Ca2MgS3(100) surface (No. 71), 11.6 Å thin film | r2SCAN+D3(BJ) | surface energy: 1.20 J/m²
Ru3PtAl4 (No. 47) | mBEEF | density of states within about 0.4 eV of the Fermi level: 0.489 states/eV per atom
Hf2Zr2NbS10 (No. 164), neutral Nb self-interstitial, 45-atom host supercell | HSE06+D3(BJ) | density of states within about 0.4 eV of the Fermi level: 0.302 states/eV per atom
In2PAs (No. 156) | r²SCAN | lattice constant a: 4.239 Å | lattice constant c: 27.86 Å